DFT results

Q: What does RPBE give for Cu diffusion along the coincidence interface of Ru(0001) with bcc Ta(110) (CSL-type match of 6:5 surface cells, in-plane rotation 19.5°, Ta strain 0.2% and -1.8%) (remark: the same calculation in r2SCAN missed its lab check; an idealized interface)?
A: The energy of substitutional Cu relative to the lowest-energy Cu configuration there is 0.00 eV.